Calculated properties

* AlRu (Pm-3m, no. 221), pair of carbon and hydrogen interstitials, CsCl type structure, 108-site supercell, 2.37 Å apart, sharing 2 host neighbours, C beside 2 Al and 4 Ru, H beside 2 Ru and 2 Al: r2SCAN meta-GGA (remark: not checked against measurements) binding energy E_b (positive values indicate an attractive interaction) -0.034 eV
* Cu (Fm-3m, no. 225), Al_Cu–W_Cu defect pair, 108-site supercell, 4.42 Å apart, on lattice sites 4.37 Å apart, sharing 2 host neighbours: PBEsol on rescaled r2SCAN geometries (remark: the same calculation in r2SCAN missed its lab check on indium's pairs in Cu and Ag) binding energy E_b (positive values indicate an attractive interaction) 0.041 eV
* Mo (Im-3m, no. 229), F–F complex, with each F sitting off-centre in its own Mo vacancy,, 108-site supercell, 2.20 Å apart, on lattice sites 2.73 Å apart, sharing no host neighbours, each F beside 3 Mo: r2SCAN meta-GGA (remark: this method missed its lab check on indium's pairs in Cu and Ag; may include binding to the vacancy beside F; the interaction reaches far, so further shells and periodic images may matter) binding energy E_b (positive values indicate an attractive interaction) 1.517 eV
* one O atom on free-standing monolayer h-BN with a six-atom hole (one ring): r2SCAN+rVV10 (remark: barely checked against measurements) E_ads at the preferred site (vs. isolated atom, > 0 if bound) 5.42 eV, formation energy at the deepest site with ½ O2 as reference -2.62 eV, energy relative to an adatom on the pristine sheet, at its deepest site -3.88 eV
* single Pb atom on freestanding pristine monolayer PtS2 in the 1T phase: r2SCAN+rVV10 (remark: this method missed its lab check; may not be converged) E_bind at the most favourable binding site, free-atom reference, positive when bound 1.62 eV, energy of the transition state for crossing the sheet, with the free atom as zero 2.01 eV, formation energy at the most stable site, referenced to bulk Pb 1.48 eV, transition-state energy for passing through the sheet, relative to bulk Pb 5.11 eV
* single Pb atom on suspended single-layer GaSe with one V_Se in the top face: rev-vdW-DF2 on r2SCAN+rVV10 geometries (remark: the same calculation in r2SCAN+rVV10 missed its lab check; may not be converged) E_bind at the most favourable binding site, free-atom reference, positive when bound 2.45 eV, energy of the transition state for crossing the sheet, with the free atom as zero -0.45 eV, energy at the most stable site relative to an adatom on the pristine sheet -1.59 eV, transition-state energy for passing through the sheet, relative to an adatom on the pristine sheet 0.40 eV
* one Se atom on freestanding graphene with a 21.8° 5-7 tilt boundary: rev-vdW-DF2 on r2SCAN+rVV10 geometries (remark: barely checked against measurements) E_ads at the preferred site (vs. isolated atom, > 0 if bound) 1.12 eV
* single W atom on freestanding pristine monolayer PtS2 in the 1T phase: rev-vdW-DF2 on r2SCAN+rVV10 geometries (remark: the same calculation in r2SCAN+rVV10 missed its lab check; may not be converged; at its deepest site the atom has taken the place of one Pt, which it pushed off) E_bind at the most favourable binding site, free-atom reference, positive when bound 6.49 eV
* Ru (P63/mmc, no. 194), defect pair of molybdenum and off-center fluorine, each replacing one ruthenium atom,, 96-site supercell, 3.20 Å apart, on lattice sites 2.65 Å apart, sharing no host neighbours, F beside 3 Ru: PBEsol on rescaled r2SCAN geometries (remark: the same calculation in r2SCAN missed its lab check on indium's pairs in Cu and Ag; may include binding to the vacancy beside F; the interaction reaches far, so further shells and periodic images may matter) binding energy E_b (positive values indicate an attractive interaction) 0.013 eV
* Rh (Fm-3m, no. 225), Ti_Rh-O_i pair, 108-site supercell, 1.87 Å apart, sharing no host neighbours, O beside 3 Rh: RPBE on rescaled r2SCAN geometries (remark: not checked against measurements; the interaction reaches far, so further shells and periodic images may matter) binding energy E_b (positive values indicate an attractive interaction) 0.797 eV
* one cadmium atom on an unsupported 1T-phase SnS2 monolayer with one sulfur vacancy on the upper side: r2SCAN+rVV10 (remark: this method missed its lab check; a lower state that displaces an atom of the sheet isn't counted) E_bind at the most favourable binding site, free-atom reference, positive when bound 0.93 eV, formation energy at the most stable site, referenced to bulk Cd 0.40 eV, energy at the most stable site relative to an adatom on the pristine sheet -0.66 eV
* one Mg atom on free-standing monolayer 1H-MoSe2 with O in place of one Se of the upper face: RPBE on r2SCAN+rVV10 geometries (remark: the same calculation in r2SCAN+rVV10 missed its lab check) E_bind at the most favourable binding site, free-atom reference, positive when bound 0.56 eV, energy of the transition state for crossing the sheet, with the free atom as zero 3.46 eV, energy at the most stable site relative to an adatom on the pristine sheet -0.55 eV, transition-state energy for passing through the sheet, relative to an adatom on the pristine sheet 3.47 eV
* single Zn atom on suspended single-layer GaSe with one V_Se in the top face: RPBE on r2SCAN+rVV10 geometries (remark: the same calculation in r2SCAN+rVV10 missed its lab check; may not be converged; a lower state that displaces an atom of the sheet isn't counted) E_bind at the most favourable binding site, free-atom reference, positive when bound -0.42 eV, energy at the most stable site relative to an adatom on the pristine sheet 0.31 eV
* single Bi atom on freestanding pristine monolayer SnS2 in the 1T phase: r2SCAN+rVV10 (remark: this method missed its lab check; may not be converged; a lower state that displaces an atom of the sheet isn't counted) E_bind at the most favourable binding site, free-atom reference, positive when bound 0.74 eV, formation energy at the most stable site, referenced to bulk Bi 1.81 eV
* Ir (Fm-3m, no. 225), off-center O_Ir paired with off-center S_Ir, 108-site supercell, 2.73 Å apart, on lattice sites 2.72 Å apart, sharing no host neighbours, O beside 3 Ir, S beside 3 Ir: r2SCAN meta-GGA (remark: this method missed its lab check on indium's pairs in Cu and Ag; may include binding to the vacancies beside the guests) binding energy E_b (positive values indicate an attractive interaction) 0.848 eV